r2SCAN meta-GGA predicts that copper tantalum vanadium sulfide (Cu6TaVS8) (space group P-4m2, No. 115) (remark: signs depend on the cell's orientation) has a Pockels tensor component r51 (electronic part) of 0.51 pm/V and a Pockels tensor component r13 (electronic part) of 0.52 pm/V.
r2SCAN and r2SCAN+rVV10 gives silver vanadium selenide (Ag3VSe4) (space group P-43m, No. 215) (remark: signs depend on the cell's orientation) a Pockels tensor component r41 (electronic part) of -0.38 pm/V.
r2SCAN meta-GGA predicts that indium metaphosphate (space group Cc, No. 9) (remark: signs depend on the cell's orientation) has a Pockels tensor component r23 (electronic part) of 0.47 pm/V, a Pockels tensor component r42 (electronic part) of 0.48 pm/V, a Pockels tensor component r21 (electronic part) of 0.05 pm/V, a Pockels tensor component r33 (electronic part) of -0.47 pm/V, a Pockels tensor component r11 (electronic part) of 0.11 pm/V and a Pockels tensor component r51 (electronic part) of -0.10 pm/V.
r2SCAN and r2SCAN+rVV10 gives ordered In0.5Ga0.5PS4 (space group P222, No. 16) (remark: signs depend on the cell's orientation) a Pockels tensor component r41 (electronic part) of -0.73 pm/V, a Pockels tensor component r52 (electronic part) of -0.72 pm/V and a Pockels tensor component r63 (electronic part) of -0.64 pm/V.
r2SCAN meta-GGA gives zinc indium tin phosphide (ZnIn2SnP4) (space group I-42m, No. 121) (remark: signs depend on the cell's orientation) a Pockels tensor component r63 (electronic part) of -3.16 pm/V and a Pockels tensor component r41 (electronic part) of -3.16 pm/V.
r2SCAN meta-GGA predicts that ordered Ga0.5Al0.5P (space group P-4m2, No. 115) (remark: signs depend on the cell's orientation) has a Pockels tensor component r13 (electronic part) of 1.63 pm/V and a Pockels tensor component r51 (electronic part) of 1.63 pm/V.
r2SCAN meta-GGA predicts that CaSi7N10 (space group Pc, No. 7) (remark: signs depend on the cell's orientation) has a Pockels tensor component r33 (electronic part) of 0.04 pm/V, a Pockels tensor component r13 (electronic part) of 0.29 pm/V, a Pockels tensor component r53 (electronic part) of 0.07 pm/V, a Pockels tensor component r23 (electronic part) of -0.07 pm/V, a Pockels tensor component r11 (electronic part) of 0.26 pm/V and a Pockels tensor component r51 (electronic part) of 0.29 pm/V.
r2SCAN meta-GGA predicts that SrB4S7 (space group Pmn21, No. 31) (remark: signs depend on the cell's orientation) has a Pockels tensor component r33 (electronic part) of 1.89 pm/V, a Pockels tensor component r51 (electronic part) of -0.80 pm/V, a Pockels tensor component r23 (electronic part) of -0.51 pm/V, a Pockels tensor component r42 (electronic part) of -0.50 pm/V and a Pockels tensor component r13 (electronic part) of -0.82 pm/V.
r2SCAN and r2SCAN+rVV10 gives 3R-zirconium dichloride (space group R3m, No. 160) (remark: signs depend on the cell's orientation) a Pockels tensor component r22 (electronic part) of 5.80 pm/V, a Pockels tensor component r33 (electronic part) of 0.98 pm/V, a Pockels tensor component r51 (electronic part) of 0.28 pm/V and a Pockels tensor component r13 (electronic part) of 0.09 pm/V.
r2SCAN meta-GGA gives 15R-zinc(II) sulfide (space group R3m, No. 160) (remark: signs depend on the cell's orientation) a Pockels tensor component r33 (electronic part) of -1.52 pm/V, a Pockels tensor component r13 (electronic part) of 0.64 pm/V, a Pockels tensor component r51 (electronic part) of 0.63 pm/V and a Pockels tensor component r22 (electronic part) of -0.22 pm/V.
r2SCAN meta-GGA gives ZnBeSe2 (space group Pmn21) (remark: signs depend on the cell's orientation) a Pockels tensor component r42 (electronic part) of -1.24 pm/V, a Pockels tensor component r23 (electronic part) of -1.21 pm/V, a Pockels tensor component r13 (electronic part) of 1.15 pm/V, a Pockels tensor component r51 (electronic part) of 1.14 pm/V and a Pockels tensor component r33 (electronic part) of -0.01 pm/V.
r2SCAN meta-GGA gives calcium bismuth palladium oxide (CaBi2PdO6) (space group R3, No. 146) (remark: signs depend on the cell's orientation) a Pockels tensor component r51 (electronic part) of 0.82 pm/V, a Pockels tensor component r11 (electronic part) of -1.02 pm/V, a Pockels tensor component r13 (electronic part) of 0.76 pm/V, a Pockels tensor component r41 (electronic part) of 0.00 pm/V, a Pockels tensor component r33 (electronic part) of -1.18 pm/V and a Pockels tensor component r22 (electronic part) of 2.60 pm/V.
r2SCAN meta-GGA gives Cu3TaTeSe3 (space group R3m) (remark: signs depend on the cell's orientation) a Pockels tensor component r33 (electronic part) of -1.48 pm/V, a Pockels tensor component r13 (electronic part) of 0.88 pm/V, a Pockels tensor component r51 (electronic part) of 0.85 pm/V and a Pockels tensor component r22 (electronic part) of 0.27 pm/V.
r2SCAN and r2SCAN+rVV10 gives rubidium selenide (Rb2Se3) (space group Cmc21, No. 36) (remark: signs depend on the cell's orientation) a Pockels tensor component r33 (electronic part) of 29.6 pm/V, a Pockels tensor component r51 (electronic part) of 23.1 pm/V, a Pockels tensor component r13 (electronic part) of 17.9 pm/V, a Pockels tensor component r42 (electronic part) of 1.39 pm/V and a Pockels tensor component r23 (electronic part) of 2.04 pm/V.
r2SCAN meta-GGA gives InGeNbO6 (space group P42nm, No. 102) (remark: signs depend on the cell's orientation) a Pockels tensor component r33 (electronic part) of 1.27 pm/V, a Pockels tensor component r51 (electronic part) of -0.11 pm/V and a Pockels tensor component r13 (electronic part) of -0.12 pm/V.
r2SCAN and r2SCAN+rVV10 predicts that digallium pentatelluride (space group Cc, No. 9) (remark: signs depend on the cell's orientation) has a Pockels tensor component r33 (electronic part) of -9.80 pm/V, a Pockels tensor component r13 (electronic part) of -2.51 pm/V, a Pockels tensor component r51 (electronic part) of -3.90 pm/V, a Pockels tensor component r11 (electronic part) of 0.15 pm/V, a Pockels tensor component r31 (electronic part) of 0.04 pm/V and a Pockels tensor component r42 (electronic part) of -0.03 pm/V.
r2SCAN meta-GGA predicts that Y3GaS6 (space group Cmc21) (remark: signs depend on the cell's orientation) has a Pockels tensor component r33 (electronic part) of 1.07 pm/V, a Pockels tensor component r23 (electronic part) of -0.87 pm/V, a Pockels tensor component r42 (electronic part) of -0.83 pm/V, a Pockels tensor component r13 (electronic part) of -0.69 pm/V and a Pockels tensor component r51 (electronic part) of -0.68 pm/V.
r2SCAN meta-GGA gives BaTiSi3O9 (space group P-6c2, No. 188) (remark: signs depend on the cell's orientation) a Pockels tensor component r22 (electronic part) of -0.42 pm/V.
r2SCAN and r2SCAN+rVV10 gives ordered MgSnAs0.5P1.5 (space group C2, No. 5) (remark: signs depend on the cell's orientation) a Pockels tensor component r32 (electronic part) of -2.63 pm/V, a Pockels tensor component r43 (electronic part) of -2.73 pm/V, a Pockels tensor component r12 (electronic part) of 2.73 pm/V, a Pockels tensor component r61 (electronic part) of 2.82 pm/V, a Pockels tensor component r41 (electronic part) of -2.44 pm/V and a Pockels tensor component r52 (electronic part) of -2.23 pm/V.
r2SCAN meta-GGA gives Ag2SiS3 (space group Cc, No. 9) (remark: signs depend on the cell's orientation) a Pockels tensor component r11 (electronic part) of 1.19 pm/V, a Pockels tensor component r21 (electronic part) of -1.22 pm/V, a Pockels tensor component r62 (electronic part) of -1.33 pm/V, a Pockels tensor component r51 (electronic part) of 0.47 pm/V, a Pockels tensor component r42 (electronic part) of 1.13 pm/V and a Pockels tensor component r23 (electronic part) of 1.08 pm/V.
r2SCAN meta-GGA gives aluminate sodalite Cd4Al6O12S (remark: signs depend on the cell's orientation) a Pockels tensor component r41 (electronic part) of 0.34 pm/V.
r2SCAN and r2SCAN+rVV10 predicts that ordered SiSe1.5S0.5 (space group Cm, No. 8) (remark: signs depend on the cell's orientation) has a Pockels tensor component r11 (electronic part) of 0.51 pm/V, a Pockels tensor component r51 (electronic part) of 0.03 pm/V, a Pockels tensor component r53 (electronic part) of 0.00 pm/V, a Pockels tensor component r13 (electronic part) of 0.03 pm/V, a Pockels tensor component r62 (electronic part) of 0.00 pm/V and a Pockels tensor component r42 (electronic part) of 0.01 pm/V.
r2SCAN and r2SCAN+rVV10 predicts that TiOF2 (space group C2221) (remark: signs depend on the cell's orientation) has a Pockels tensor component r52 (electronic part) of 0.08 pm/V, a Pockels tensor component r41 (electronic part) of 0.09 pm/V and a Pockels tensor component r63 (electronic part) of 0.11 pm/V.
r2SCAN meta-GGA gives ZrTiO4 (space group P1) (remark: signs depend on the cell's orientation) a Pockels tensor component r22 (electronic part) of -0.26 pm/V, a Pockels tensor component r23 (electronic part) of -0.23 pm/V, a Pockels tensor component r33 (electronic part) of 0.62 pm/V, a Pockels tensor component r43 (electronic part) of -0.23 pm/V, a Pockels tensor component r53 (electronic part) of -0.08 pm/V and a Pockels tensor component r32 (electronic part) of -0.22 pm/V.